Calculated properties

formula; space group; theory; remark; energy of mixing from RuRh2CoAl4 and PtRh2CoAl4 in the R-3m structure [meV/atom]
RuPtRh4Co2Al8; P2/m; r²SCAN; doubtful: a label or description may not fit the structure that was computed; -8.352